DFT results

β-Si3N4(0001) with surface densities of 6.0 nm⁻² for NH2 and 6.0 nm⁻² for NH, band of the twist of NH2 bonded to Hf and Si (mixed with the rock of NH2 bonded to Hf and Si; one mode per cell) at the reacting site before the step N-Hf(NH2)(NEtMe)2* + NH3 → N-Hf(NH2)2(NEtMe)* + HNEtMe (earlier: Hf(NEtMe)4 binds at N-H and loses NEtMe as HNEtMe, then NH3 replaces the grafted group's NEtMe with NH2, releasing HNEtMe), cell covering 1.5 square nanometres; PBEsol (remark: such values missed their lab check in r2SCAN+rVV10); harmonic frequency: 885 cm-1
α-cristobalite SiO2(101) with 4.9 single silanols per nm², band of the antisymmetric deformation of CH3 bonded to Mo (2 modes per cell) at the reacting site after the step O-MoCl4* + AlMe3 → O-MoMeCl3* + AlMe2Cl (earlier: MoCl5 binds at O-H and loses Cl as HCl), 1.6 nm² cell; r²SCAN+rVV10 (remark: such values missed their lab check in r2SCAN+rVV10; the product may have lower forms); intensity-weighted mean harmonic frequency: 1409 cm-1; harmonic frequency with H replaced by D: 1027 cm-1